First-principles data

compound; case; theory; remark; result
direct CN dissociation (CN* → C* + N*) on N-covered Ir(111) with 5.8 N adatoms per nm² before reaction; A = 1.03 nm²; harmonic transition-state theory on rev-vdW-DF2; "this method missed its lab check on clean surfaces' barriers; the barrier may be too high, as the path starts above the reactants' lowest state"; "lg(k_fwd/s⁻¹) at 200 °C -16.4; lg(k_fwd/s⁻¹) at 300 °C -11.4; lg(k_fwd/s⁻¹) at 400 °C -8.0; log10 kb (s⁻¹ per site, unit coverages) at 300 °C 0.0"
Langmuir–Hinshelwood step MoBr4* + B* → MoBr3* + BBr* on the (110) surface of Mo precovered with 23.2 B per nm²; A = 1.12 nm²; harmonic transition-state theory on rev-vdW-DF2; "this method missed its lab check on clean surfaces' barriers; the path may rise further; only an estimate, as no saddle converged; may be too fast, as any rise to the separated fragments isn't counted"; "log10 of the forward rate constant in s⁻¹ at 200 °C, per site at unit coverages 5.7; log10 of the forward rate constant in s⁻¹ at 300 °C, per site at unit coverages 6.8; log10 of the forward rate constant in s⁻¹ at 400 °C, per site at unit coverages 7.6"
the reaction H2* → 2 H* on Rh(211) precovered with 2.8 CH2CHCH2 per nm²; 1.07 nm² cell; harmonic transition-state theory on r2SCAN+rVV10//rev-vdW-DF2; "the same calculation in rev-vdW-DF2 missed its lab check on clean surfaces' barriers; an adsorbed state may be short-lived; it may split as it lands; the barrier may be too high, as the path starts above the reactants' lowest state; the slab's lower magnetic state isn't used"; "lg(k_fwd/s⁻¹) at 200 °C 11.5; lg(k_fwd/s⁻¹) at 300 °C 11.9; lg(k_fwd/s⁻¹) at 400 °C 12.2"
the reaction Ru(EtCp)(dmpd)* → Ru(CH3C(CH2)CHC(CH2)CH2)(EtCp)* + H* on Ru(10-15) precovered with 5.9 O per nm²; 1.69 nm² cell, dmpd: 2,4-dimethylpentadienyl; harmonic transition-state theory on r2SCAN+rVV10//rev-vdW-DF2; "the same calculation in rev-vdW-DF2 missed its lab check on clean surfaces' barriers; the layer rearranges into a higher form than its reference, and a lower one may exist; the search may have missed a lower arrangement of the layer; may be too fast, as any rise to the separated fragments isn't counted"; "lg(k_fwd/s⁻¹) at 200 °C 2.5; lg(k_fwd/s⁻¹) at 300 °C 4.2; lg(k_fwd/s⁻¹) at 400 °C 5.5"
reaction AlI2* → AlI* + I* on Al-terminated D023-ZrAl3(110); -; harmonic transition-state theory on r2SCAN+rVV10//rev-vdW-DF2; the same calculation in rev-vdW-DF2 missed its lab check on barriers; "lg(k_fwd/s⁻¹) at 200 °C 10.6; lg(k_fwd/s⁻¹) at 300 °C 10.9; lg(k_fwd/s⁻¹) at 400 °C 11.1; log10 kb (s⁻¹ per site, unit coverages) at 300 °C 10.9"
MoOBr3* → MoOBr2* + Br* on the Si-terminated Mo5Si3(110) surface; -; harmonic transition-state theory on optB88-vdW//rev-vdW-DF2; "the same calculation in rev-vdW-DF2 missed its lab check on barriers; the barrier may be too low, as DFT didn't follow the whole path"; "lg(k_fwd/s⁻¹) at 200 °C 10.0; lg(k_fwd/s⁻¹) at 300 °C 10.4; lg(k_fwd/s⁻¹) at 400 °C 10.7; log10 kb (s⁻¹ per site, unit coverages) at 300 °C 3.2"
Ti(CH3)Cl* → Ti(CH3)* + Cl* on the Si/Ti-terminated C54-TiSi2(131) surface (lattice parameters a < b < c); -; harmonic transition-state theory on RPBE//rev-vdW-DF2; -; "lg(k_fwd/s⁻¹) at 200 °C -0.7; lg(k_fwd/s⁻¹) at 300 °C 1.7; lg(k_fwd/s⁻¹) at 400 °C 3.3; log10 kb (s⁻¹ per site, unit coverages) at 300 °C 9.4"
SiH2I2* dissociation into SiHI2* and H* on the Si-terminated (112) surface of tetragonal WSi2 with 6.4 preadsorbed Br atoms per nm²; A = 1.24 nm²; harmonic transition-state theory on RPBE//rev-vdW-DF2; "the surface itself rearranges; the layer has a lower arrangement that the search missed; the layer rearranges into a higher form than its reference, and a lower one may exist; the reactant is unbound in this method, so this means little"; "lg(k_fwd/s⁻¹) at 200 °C -16.7; lg(k_fwd/s⁻¹) at 300 °C -11.6; lg(k_fwd/s⁻¹) at 400 °C -8.0"